[ωB97X] cubic TiS2 in Fd-3m, -0.8% uniaxial strain along [001]: theoretical minimum direct band gap = 4.232 eV
[DD-r2SCANH] ordered Zr0.75Ti0.25O2 in P-43m, (001) plane strained biaxially by +2.4%: theoretical minimum direct band gap = 5.459 eV
[DFT (PBEsol)] KRbCd2Ir2Cl12 in C2: theoretical minimum direct band gap = 2.223 eV
[HSE06 hybrid DFT] SnMoS4, sheet, +3.2% biaxial strain in its plane: theoretical minimum direct band gap = 0.473 eV